DFT results

HSE06 ΔSCF gives a Hf atom (bonded to 6 O at 2.05 to 2.30 Å; 2.1 Å from the defect's centre; 4.1 Å into the monoclinic HfO2 from the interface) at an O vacancy (charge 0; 5.9 Å into the monoclinic HfO2 from the interface) in a stack of monoclinic HfO2(001)/amorphous SiO2 stack (remark: atoms' shifts narrowly missed their lab check; one small model of the interface; the frozen core made Hf's shifts 21% too large in test molecules) a Hf 4f core-level shift relative to the mean binding energy inside the defect-free monoclinic HfO2 of -0.77 eV. PBEsol ΔSCF on HSE06 geometries gives a Hf atom (bonded to 6 O at 1.97 to 2.34 Å and 1 H at 2.03 Å; bonded to the added H; 1.2 Å into the amorphous HfO2 from the SiO2/HfO2 interface nearest the channel's lower face) at interstitial H (charge -1; 0.6 Å into the amorphous SiO2 from the SiO2/HfO2 interface nearest the channel's lower face) in a stack of HfO2 on Si(110) with an interfacial SiO2 layer (remark: atoms' shifts narrowly missed their lab check; one small model of the interface; without the defect, a final state kept from drawing electrons into an empty level; a final state kept from drawing electrons into an empty level; the frozen core made Hf's shifts 21% too large in test molecules) a Hf 4f binding energy shift with respect to the same atom without the defect of -0.59 eV, an initial-state component of the Hf 4f CLS vs. the same atom in the defect-free cell of -0.43 eV and a final-state relaxation contribution to the Hf 4f BE shift vs. the same atom with no defect of -0.16 eV. PBEsol ΔSCF on HSE06 geometries predicts that a Hf atom (bonded to 1 H at 2.02 Å and 7 O at 2.07 to 2.29 Å; bonded to the added H; 3.7 Å into the orthorhombic Hf0.5Zr0.5O2 from the interface) at interstitial H (charge -1; 4.2 Å into the orthorhombic Hf0.5Zr0.5O2 from the interface) in a stack of orthorhombic Hf0.5Zr0.5O2(100) on amorphous SiO2 (remark: atoms' shifts narrowly missed their lab check; one small model of the interface; the alloy is an ordered stand-in; the frozen core made Hf's shifts 21% too large in test molecules) has a Hf 4f binding energy shift with respect to the same atom without the defect of -0.28 eV, an initial-state component of the Hf 4f CLS vs. the same atom in the defect-free cell of -0.17 eV and a final-state relaxation contribution to the Hf 4f BE shift vs. the same atom with no defect of -0.11 eV. PBEsol ΔSCF on r2SCAN geometries gives a Hf atom (bonded to 5 O at 1.97 to 2.23 Å; bonded to the added O; 2.6 Å into the monoclinic HfO2(001) from the electrode's outer plane) at interstitial O (0.9 Å outside the electrode's outer plane) in a stack of m-HfO2(001) with TiN(111) top and bottom electrodes (remark: atoms' shifts narrowly missed their lab check; one small model of the interface; without the defect, a final state screened by an electron from the metal, up to 1 eV under the poorly screened one; a final state screened by an electron from the metal, up to 1 eV under the poorly screened one; the frozen core made Hf's shifts 21% too large in test molecules) a Hf 4f binding energy shift with respect to the same atom without the defect of -0.06 eV, an initial-state component of the Hf 4f CLS vs. the same atom in the defect-free cell of -0.21 eV and a final-state relaxation contribution to the Hf 4f BE shift vs. the same atom with no defect of 0.15 eV.